Simulation summary

* SiF3N(CH3)2* → SiF2N(CH3)2* + F* on ZrSi2(021): non-spin-polarized r2SCAN+rVV10//rev-vdW-DF2 in VASP (remark: the same calculation in rev-vdW-DF2 missed its lab check; these minima needn't be the lowest) forward reaction barrier relative to the local minimum directly before the TS 0.398 eV, transition-state energy relative to the local minimum just after it on the reaction path 0.290 eV
* CH3N(CH2)CH2* → CH3N(CH)CH2* + H* on Ni2Al3(10-11): non-spin-polarized r2SCAN+rVV10//rev-vdW-DF2 in VASP (remark: the same calculation in rev-vdW-DF2 missed its lab check; these minima needn't be the lowest) forward reaction barrier relative to the local minimum directly before the TS 0.372 eV, transition-state energy relative to the local minimum just after it on the reaction path 0.202 eV
* Ir(100): cyclo[C(CH2CO)CHCHCHCH]* → cyclo[C(CH2C)CHCHCHCH]* + O*: non-spin-polarized r2SCAN+rVV10//rev-vdW-DF2 in VASP (remark: the same calculation in rev-vdW-DF2 missed its lab check; these minima needn't be the lowest) forward reaction barrier relative to the local minimum directly before the TS 0.883 eV, transition-state energy relative to the local minimum just after it on the reaction path 0.357 eV